Within harmonic transition-state theory on rev-vdW-DF2, the reaction Rh(EtCp)(chd)* + O* → Rh(chd)* + cyclo[C(CH2CH3)(O)CHCHCHCH]* on Rh(211) precovered with 7.9 O per nm² (1.78 nm² cell, chd: 1,3-cyclohexadiene) (remark: this method missed its lab check on clean surfaces' barriers; the layer rearranges into a higher form than its reference, and a lower one may exist; an adsorbate's ring lies on the surface, and has nearly left its metal; the surface itself rearranges; DFT didn't follow the whole path; may be too fast, as any rise to the separated fragments isn't counted) is found to have a log10 k_fwd (s⁻¹ per site, unit coverages) at 200 °C of -3.5, a log10 k_fwd (s⁻¹ per site, unit coverages) at 300 °C of -0.5 and a log10 k_fwd (s⁻¹ per site, unit coverages) at 400 °C of 1.5.

Within harmonic transition-state theory on r2SCAN+rVV10//rev-vdW-DF2, CH₃OH* → CH₃O* + H*, Ir(111), 2.5 Me-amd nm⁻² precoverage (1.61 nm² cell, Me-amd: N,N'-dimethylacetamidinate) (remark: the same calculation in rev-vdW-DF2 missed its lab check on clean surfaces' barriers) is found to have a decadic logarithm of the forward rate coefficient in s⁻¹ at 200 °C of 6.6, a decadic logarithm of the forward rate coefficient in s⁻¹ at 300 °C of 7.4, a decadic logarithm of the forward rate coefficient in s⁻¹ at 400 °C of 8.0 and a lg(k_rev/s⁻¹) at 300 °C, site-normalised, unit coverages of 7.7.

loss of one Cl atom from adsorbed Al(C₂H₅)Cl₂ to the surface, forming Al(C₂H₅)Cl* and Cl*, on Al-terminated NiAl(100) was studied in harmonic transition-state theory on r2SCAN+rVV10//rev-vdW-DF2 (remark: the same calculation in rev-vdW-DF2 missed its lab check on barriers), where its decadic logarithm of the forward rate coefficient in s⁻¹ at 200 °C equals 9.9, its decadic logarithm of the forward rate coefficient in s⁻¹ at 300 °C equals 10.5, its decadic logarithm of the forward rate coefficient in s⁻¹ at 400 °C equals 10.9, its lg(k_rev/s⁻¹) at 300 °C, site-normalised, unit coverages equals 10.3 and its log10 γ at 300 °C, γ = reaction probability per gas-surface collision equals 0.0.

the bond-breaking step CH₃CH₂I* → CH₃CHI* + hydrogen adatom on ruthenium (0001) with a preadsorbed CH₂CHCHCH₂ density of 2.0 nm⁻² (supercell area of 1.02 nm²) was studied in harmonic transition-state theory on optB88-vdW//rev-vdW-DF2 (remark: the same calculation in rev-vdW-DF2 missed its lab check on clean surfaces' barriers; only an estimate, as no saddle converged; further bonds break past the saddle), where its decadic logarithm of the forward rate coefficient in s⁻¹ at 200 °C equals -1.1, its decadic logarithm of the forward rate coefficient in s⁻¹ at 300 °C equals 1.4 and its decadic logarithm of the forward rate coefficient in s⁻¹ at 400 °C equals 3.1.

MoCl₄(ads) → MoCl₃(ads) + Cl(ads) on Si-terminated tetragonal MoSi₂(112), CH₃-precovered at 6.5 nm⁻² (supercell area of 1.24 nm²) was studied in harmonic transition-state theory on optB88-vdW//rev-vdW-DF2 (remark: the same calculation in rev-vdW-DF2 missed its lab check on clean surfaces' barriers; the surface itself rearranges; the layer rearranges into a higher form than its reference, and a lower one may exist; the layer has a lower arrangement that the search missed; may include a further rebuilding of the surface; may be too fast, as any rise to the separated fragments isn't counted), where its decadic logarithm of the forward rate coefficient in s⁻¹ at 200 °C equals 9.3, its decadic logarithm of the forward rate coefficient in s⁻¹ at 300 °C equals 9.9 and its decadic logarithm of the forward rate coefficient in s⁻¹ at 400 °C equals 10.3.

CoH(PF₃)₄* dissociation to CoH(PF₃)₃* and PF₃* on Si-precovered, Si-terminated CoSi₂(111) (16.1 added atoms/nm²) (supercell area of 1.49 nm²) was studied in harmonic transition-state theory on optB88-vdW//rev-vdW-DF2 (remark: the same calculation in rev-vdW-DF2 missed its lab check on clean surfaces' barriers; the barrier may be too high, as the path starts above the reactants' lowest state; the saddle is mainly another motion than the bond's breaking; may be too fast, as any rise to the separated fragments isn't counted), where its decadic logarithm of the forward rate coefficient in s⁻¹ at 200 °C equals 2.3, its decadic logarithm of the forward rate coefficient in s⁻¹ at 300 °C equals 3.9, its decadic logarithm of the forward rate coefficient in s⁻¹ at 400 °C equals 5.0 and its log10 γ at 300 °C, γ = reaction probability per gas-surface collision equals -7.9.

the reaction Hf(CH3O)(MeCp)2(NH3)* → Hf(CH3O)(MeCp)2(NH2)* + H* on Hf/N-terminated HfN(100) was studied in harmonic transition-state theory on rev-vdW-DF2 (remark: this method missed its lab check on barriers), where its decadic logarithm of the forward rate coefficient in s⁻¹ at 200 °C equals 8.8, its decadic logarithm of the forward rate coefficient in s⁻¹ at 300 °C equals 9.4, its decadic logarithm of the forward rate coefficient in s⁻¹ at 400 °C equals 9.9 and its lg(k_rev/s⁻¹) at 300 °C, site-normalised, unit coverages equals -5.7.

Within harmonic transition-state theory on rev-vdW-DF2, the reaction RuCp2* → Ru(cyclo[CCHCHCHCH])(Cp)* + H* on Al/Ru-terminated RuAl(110) (remark: this method missed its lab check on barriers) is found to have a decadic logarithm of the forward rate coefficient in s⁻¹ at 200 °C of 11.5, a decadic logarithm of the forward rate coefficient in s⁻¹ at 300 °C of 11.8, a decadic logarithm of the forward rate coefficient in s⁻¹ at 400 °C of 12.0 and a log10 γ at 300 °C, γ = reaction probability per gas-surface collision of 0.0.

Within harmonic transition-state theory on r2SCAN+rVV10//rev-vdW-DF2, loss of one H atom from adsorbed CH₃CH₂CH to the surface, forming CH₃CH₂C* and H*, on Si-terminated Mo₅Si₃(110) (remark: the same calculation in rev-vdW-DF2 missed its lab check on barriers) is found to have a decadic logarithm of the forward rate coefficient in s⁻¹ at 200 °C of 8.4, a decadic logarithm of the forward rate coefficient in s⁻¹ at 300 °C of 9.2, a decadic logarithm of the forward rate coefficient in s⁻¹ at 400 °C of 9.8 and a lg(k_rev/s⁻¹) at 300 °C, site-normalised, unit coverages of 4.9.

Within harmonic transition-state theory on r2SCAN+rVV10//rev-vdW-DF2, CH₃OH* dissociating to CH₃O* + H* on Al/Cu-terminated θ-CuAl₂(101) (remark: the same calculation in rev-vdW-DF2 missed its lab check on barriers) is found to have a decadic logarithm of the forward rate coefficient in s⁻¹ at 200 °C of 9.4, a decadic logarithm of the forward rate coefficient in s⁻¹ at 300 °C of 10.0, a decadic logarithm of the forward rate coefficient in s⁻¹ at 400 °C of 10.4, a lg(k_rev/s⁻¹) at 300 °C, site-normalised, unit coverages of 0.9 and a log10 γ at 300 °C, γ = reaction probability per gas-surface collision of -0.1.

Within harmonic transition-state theory on rev-vdW-DF2, Pt(CH₂)(CH₃)(CO)₂(a) → Pt(CH₃)(CO)₂(a) + CH₂(a) on the platinum (111) surface (remark: this method missed its lab check on barriers; a bond is so stretched that an adsorbate may be little more than its pieces; a ligand is bound by another atom than usual; the barrier may be far too high, as the path may not begin at the reactant's lowest pose) is found to have a decadic logarithm of the forward rate coefficient in s⁻¹ at 200 °C of 6.5, a decadic logarithm of the forward rate coefficient in s⁻¹ at 300 °C of 7.8 and a decadic logarithm of the forward rate coefficient in s⁻¹ at 400 °C of 8.7.

the reaction MoCp(CO)2(NO)* → MoCp(CO)(NO)* + CO* on Mo(321) precovered with 10.8 NH per nm² (supercell area of 1.67 nm²) was studied in harmonic transition-state theory on optB88-vdW//rev-vdW-DF2 (remark: the same calculation in rev-vdW-DF2 missed its lab check on clean surfaces' barriers; the surface itself rearranges; an adsorbed state may be short-lived; it may split as it lands; the saddle has no imaginary mode on a rigid slab; an earlier saddle may be higher; may be too fast, as any rise to the separated fragments isn't counted), where its decadic logarithm of the forward rate coefficient in s⁻¹ at 200 °C equals 7.9, its decadic logarithm of the forward rate coefficient in s⁻¹ at 300 °C equals 8.3 and its decadic logarithm of the forward rate coefficient in s⁻¹ at 400 °C equals 8.6.